crystal & space group & method & Eg^HSE06 [eV] & observed \\
\hline
SnCrCs2Cl6 & I4/mmm, tetragonal & HSE06 & 1.52 & - \\
LiVF3 & Cmc21 & HSE06 & 4.00 & - \\
calcite-type vanadium borate & R-3c, rhombohedral & HSE06 & 2.81 & - \\
FeLiSe2 & I-42d, tetragonal & HSE06 & 2.18 & - \\
VMnCdO4 & Imma, orthorhombic & HSE06 & 1.16 & - \\
Mn4O5 & P21/m, monoclinic & HSE06 & 0.19 & - \\
ReFeCa2O6 & P21/c, monoclinic & HSE06 & 0.55 & band gap 0.05 eV (monoclinic double perovskite, approximate, below 150 K, photoelectron spectroscopy) \\
GaMnBi2O6 & Cm, monoclinic & HSE06 & 1.62 & - \\